[DFT-r2SCAN] O_i near the o-HfO2(100)/a-SiO2 interface, z = 4.8 Å into a-SiO2 (z = 0 at interface 1), nearest bonded atoms 2 Si at q = 0 and 2 Si at q = -2 (remark: one site in one model; a metastable level in HSE06; the defect moves or rebonds away from this site; its depth differs with its charge; the same calculation in HSE06 missed its lab check): E_t − E_V (0/-1, o-HfO2) = 2.20 eV, E_t − E_V (-1/-2, o-HfO2) = 1.76 eV